| Formula | Space group | System | Functional | Surface formation energy [J m⁻²] |
|---|---|---|---|---|
| As₃GaIn₂ | P3m1 | (11-20) surface, 6.4 Å thin film | PBE | 0.49 |